{"compound": "amorphous HfO2 surface bearing 6.7 OH groups per nm²", "system": "reaction HfCl4 → HfCl3* + Cl* at a full inhibitor layer of imidazole (bound by imidazole + OH* → C3H3N2* + H2O; 3.3 per nm²), 1.19 nm² cell, gas at 10 Pa", "method": "transition-state theory on optB88-vdW//r2SCAN+rVV10", "remark": "not checked against measurements; from a constrained structure, not a true saddle; one patch of a glass that a learned potential made; the product can fall back, so it assumes a further step that takes 1 s; with estimated vibrations", "lg(r_net / s⁻¹) per site, competing pathways excluded, T = 150 °C": -5.9, "lg(r_net / s⁻¹) per site, competing pathways excluded, T = 250 °C": -4.5, "lg(r_net / s⁻¹) per site, competing pathways excluded, T = 350 °C": -3.6}